First-principles data

formula  space group  system  theory  largest screened d-shell local moment in the paramagnetic phase [Bohr magnetons]  largest instantaneous d-electron local moment [Bohr magnetons]
tetragonal Fe1 Ni4 Pt4  No. 139  neutral Pt vacancy, 27-atom supercell  PBEsol+DMFT  2.893  3.038
orthorhombic Mg3 O8 V2  No. 64  substitutional Fe on the Mg site (site 2 of 2), 1 in every 6 substituted  PBEsol+DMFT  3.742  3.790
tetragonal Fe2 Si1  No. 123  (110) face, 7.8 Å thick  PBEsol+DMFT  2.412  2.681
6H-BaRuO3  No. 194  substitutional Rb on the Ba site (site 1 of 2), 1 in every 6 substituted  PBEsol+DMFT  1.431  2.085